According to r2SCAN+rVV10, Bi₄Pb₇Te₁₃ in P1̄ (temperature: 300) has a lattice thermal conductivity in its best direction at 300 K by the Boltzmann equation in r2SCAN of 0.73 W/(m K), a mean lattice thermal conductivity with one isotope of each element at 300 K by the Boltzmann equation in r2SCAN of 0.65 W/(m K), a share of the heat-carrying phonons' scattering that is by four-phonon collisions at 300 K by the Boltzmann equation in r2SCAN of 9.0 %, a free path beyond which half of the heat is carried at 300 K by the Boltzmann equation in r2SCAN of 20.9 nm, a lattice thermal conductivity along a at 300 K by the Boltzmann equation in r2SCAN of 0.68 W/(m K) and a lattice thermal conductivity along b at 300 K by the Boltzmann equation in r2SCAN of 0.62 W/(m K). At the r2SCAN meta-GGA level, Cd₃Ti₇C₄ in R3̄m shows a phonon-limited resistivity at 300 K along the best direction of 23.67 μΩ cm. At the r2SCAN+rVV10 level, CaSO₄ in P2₁/c shows a formation energy of -2.41 eV/atom. Experimentally, CaSO4 (insoluble anhydrite, Cmcm) has a formation enthalpy of -1434.1 kJ/mol, or -2.4773 eV/atom (298.15 K). At the r2SCAN meta-GGA level, ReV₅N₃ in Cm shows a spin polarisation of the current, negative for the minority spin of 0.00 %, a lowest plasma frequency of any direction of 3.29 eV, a highest plasma frequency of any direction of 3.91 eV, a resistivity times mean free path of 10.3 10⁻¹⁶ Ω m², a resistivity times mean free path, along the best axis of 8.5 10⁻¹⁶ Ω m² and a resistivity times mean free path, along the worst axis of 11.9 10⁻¹⁶ Ω m². According to r2SCAN+rVV10, MgRhBi in Ima2 has a net magnetic moment of 0.00 μB/atom. According to HSE06 hybrid DFT, MoLaO₃ in Pnma has a net magnetic moment of 0.00 μB/atom. At the r2SCAN+rVV10, from the Fermi surface level, Au₂Cu₃ in I4/mmm shows a mean plasma frequency of 8.18 eV. At the HSE06+D3 level, BF₃ in P1̄ shows a net magnetic moment of 0.00 μB/atom. At the strained cells' stresses (r2SCAN) level, RbMo2O4 in P1 (temperature: 900, bands: hse06, carriers: electrons, doping: 19) shows a longitudinal modulus, as AMSET was given it of 161 GPa. At the r2SCAN meta-GGA level, a Re₂WTi(101̄1) slab in R3̄m shows a surface energy of 3.64 J/m2. According to HSE06 hybrid DFT, PtGe₂O₅ in Pnma has a volume of 17.0 Å³/atom. At the r2SCAN+rVV10 level, Be₉Sb₂SiTe₈ in Pmm2 shows a density of 4.99 g/cm³, an energy above competing phases of 57 meV/atom and a cohesive energy of 3.58 eV/atom. At the r2SCAN meta-GGA level, TiRuO4 in Cmmm shows a largest atomic moment of 1.05 μB, a magnetisation of 0.00 T, a size of the spin polarisation at Fermi level of 0.00 % and a lead of parallel spins over the best other order of -84.1 meV per magnetic atom. According to r2SCAN, on the structure from r2SCAN, of the electrons alone, at long wavelengths, Na8InGa17(N3)8N18 in Pm has a refractive index in r2SCAN of 1.972 and a birefringence in r2SCAN of 0.181. At the r2SCAN meta-GGA level, Re₄PrSi₂ in Cmmm shows a density of 12.99 g/cm³, an energy above competing phases of 10 meV/atom and a states at Fermi level of 0.60 per eV per atom. According to r2SCAN meta-GGA, SiO₂ in P6₁ has a hydrostatic piezoelectric coefficient of 1.1 pC/N, a least principal strain coefficient in a field along the polar axis of -0.8 pC/N, a largest piezoelectric shear coefficient of 1.6 pC/N and a largest coupling of a shear thickness vibration of 0.5 %. According to at 0 K, the Pockels tensor, TlKSe in P2₁/m has a largest clamped Pockels coefficient r of 0.00 pm/V, a clamped n³r over the permittivity along the field in the best direction of 0.00 pm/V and a largest clamped n³r of 0.00 pm/V. According to Meep, on r2SCAN with the gap of HSE06, Sn₂TiO₄ in P4₂/mbc (gap: HSE06, wavelength: 248, period: 100, width: 30, height: 150) has a wire-grid extinction ratio at 248 nm of 29.8 dB and a wire-grid transmittance at 248 nm of 46 %. At the r2SCAN meta-GGA level, a Cu₂SiO₃(100) slab in Cmc2₁ shows an ionization energy of 4.90 eV. According to r2SCAN with the gap of HSE06, with independent particles, Sn₂TiMg₃N₆ in Pmc2₁ has a film's extinction coefficient k at 193 nm of 1.39 and a film's refractive index n at 193 nm of 2.34. According to r2SCAN+rVV10, Bi₂SnNa₃ in Fmm2 has a density of 6.11 g/cm³, an energy above competing phases of 32 meV/atom, a cohesive energy of 2.32 eV/atom and a states at Fermi level of 0.29 per eV per atom. According to the bands' velocities (r2SCAN, with PBEsol's spin-orbit correction), PtPd₂Zr in Cmcm (spin-orbit: if heavy) has a plasma energy in r2SCAN, with any correction for spin-orbit coupling of 3.11 eV. According to r2SCAN+rVV10, an Al₂MgTe₄(114) slab in I4̄2m (remark: perhaps lowered by a distortion) has a surface energy of 0.52 J/m2. At the r2SCAN's bands fitted to HSE06's (with spin-orbit coupling) level, CuTcO4 in Cmcm (temperature: 600, bands: hse06, carriers: holes, doping: 19) shows a band gap of the bands used, in HSE06 with spin-orbit coupling of 1.20 eV.